First-principles data

YSc2 (No. 12), (001) facet, terminated by Y over Sc | r²SCAN | vacuum work function: 3.1 eV
monoclinic HfO2 (P21/c), W on Hf's site next to interstitial O | HSE06 (remark: W_Hf–O_i(-2) is lower with its parts further apart) | total magnetic moment in charge state -2: 2 Bohr magnetons
Fe3Pt (No. 225), (100) facet, terminated by half a plane of Fe over FePt | r²SCAN | local magnetic moment of the topmost Fe atoms: 3.17 Bohr magnetons | local magnetic moment of the topmost Pt atoms: 0.45 Bohr magnetons
Ag2CdSiTe2Se2 (No. 5), Fe_Cd, in the growth that favours it most | r²SCAN+rVV10 with HSE06 band edges | ΔEf(q = +1) with the Fermi energy at the VBM: 0.10 eV | ΔEf(q = 0) with the Fermi energy at the VBM: 0.25 eV | ΔEf(q = -1) with the Fermi energy at the VBM: 1.83 eV
ErFe4Al8 (No. 139), (110) facet, terminated by half a plane of Fe over 2 Al | r²SCAN | mean in-plane tensile surface stress: 0.8 N/m
K2CdCr2O8·2H2O (No. 2), (110) facet, terminated by O over O and H | r²SCAN | shift of the outer O atoms toward the vacuum, relative to the slab midplane: 0.03 Å
AgZnGaTe3 (No. 8), vanadium substituting for Zn | r²SCAN+rVV10 with HSE06 band edges | number of unpaired electrons in the +1 charge state: 2 | number of unpaired electrons in the 0 charge state: 3
CsNdP4O12 (No. 4), (10-1) facet, terminated by half a plane of O over 2 O, half a plane of O and NdP, from the bulk band edges | HSE06 (remark: 4f levels left out) | electron affinity χ: 1.9 eV